polar o-phase (Pca21) ZrO₂ (011) film with 8 layers of metal ions and vacuum on both sides, ε_biaxial = -3%, bare slab, polar axis ∥ [001]
functional: PBEsol on r2SCAN+rVV10 geometries
remark: not checked against measurements
energy of the corresponding bulk at the same strain with respect to unstrained monoclinic (P21/c) bulk: 108.6 meV per cation